First-principles data

| Compound | Case | Method | Remark | Mean nearest-neighbour distance of bismuth [angstrom] | off-site displacement of the bismuth atom [angstrom] | Mean nearest-neighbour distance at the substitution site in the pristine host [angstrom] |
|---|---|---|---|---|---|---|
| F-43m InSb host with bismuth incorporated at 3.12% of the antimony lattice positions (4.5×10²⁰ cm⁻³) | periodic array of neutral dopants, at the undoped r2SCAN+rVV10 lattice, site symmetry -43m | DFT-r2SCAN | not checked against measurements | 2.876 | 0.00 | 2.824 |